Computed values

CsCo2P2 [I4/mmm] was studied in MACE-MPA-0 (machine-learned potential), where its bulk modulus equals 58 GPa.
LaYCrN4 [#11] was studied in GGA-PBEsol, where its bulk modulus equals 110 GPa.
VIr2Zn [#123] was studied in GGA-PBEsol, where its bulk modulus equals 252 GPa.
Within PET-OMat-S (machine-learned potential), SrCa5Pt3Li3 [#8] is found to have a bulk modulus of 24 GPa.
Within PET-OMAD-S (machine-learned potential), V5B2C [#140] is found to have a bulk modulus of 257 GPa.
Within PET-OMat-S (machine-learned potential), ZrNbSb [#69] is found to have a bulk modulus of 122 GPa.
Within HSE, Sr3GaO [#221] is found to have a bulk modulus of 42 GPa.
Within MACE-MPA-0 (machine-learned potential), PdAuSn [#107] is found to have a bulk modulus of 98 GPa.